Q: What does r2SCAN give for a Zn atom (bonded to 3 O; to 4 O without the defect; 2.52 Å from the defect) at an O vacancy holding one H (charge +1; as H on metal; the missing O was bonded to 1 Ga and 3 Zn; nearest metals Ga at 1.9 Å, Zn at 2.0 Å, Zn at 2.5 Å, Zn at 2.6 Å and Zn at 3.5 Å) in amorphous Ga-Zn mixed oxide with a molar Ga-to-Zn ratio of 1:2 (remark: such values missed their lab check; a learned potential made the glass)?
A: The nuclear quadrupole coupling constant C_Q of ⁶⁷Zn is 42.0 MHz and the η_Q is 0.60.

Task: estimate the r2SCAN result for a Zn atom (bonded to 4 O; 3.02 Å from the defect) at interstitial H (charge +1; as a hydroxyl; nearest metals Zn at 2.4 Å, Zn at 2.5 Å, Zn at 2.5 Å, Ga at 3.0 Å and Zn at 3.0 Å) in amorphous Ga-Zn mixed oxide with a molar Ga-to-Zn ratio of 1:1 (remark: such values missed their lab check; a learned potential made the glass).
Answer: nuclear quadrupole coupling constant C_Q of ⁶⁷Zn 23.1 MHz and η_Q 0.24